DFT results

Formula  Case  Method  Remark  Reactant adsorption energy (negative if bound) [eV]  Overall reaction energy ΔE (isolated reactants → isolated products) [eV]  Reaction energy ΔE at the best site sampled, with reactants and products at infinite separation [eV]  Reaction energy from isolated reactants to adsorbed products (before desorption) [eV]  E_des of the gas-phase product [eV]
hydroxylated α-cristobalite SiO2(101) (single silanols, 4.9 OH/nm²)  reaction Ge-O-H* + ZrCl4 → Ge-O-ZrCl3* + HCl (next cycle's ligand exchange; following O-H* + GeCl4 → O-GeCl3* + HCl and then O-GeCl3* + H2O → O-GeCl2(OH)* + HCl and then O-GeCl2(OH)* + H2O → O-GeCl(OH)2* + HCl and then O-GeCl(OH)2* + H2O → O-Ge(OH)3* + HCl; the grafted Ge is bonded to one O of the surface), A_cell = 1.63 nm²  HSE06-D3(BJ)//r2SCAN+rVV10  not checked against measurements  -1.59  -0.35  -0.65  -0.81  0.46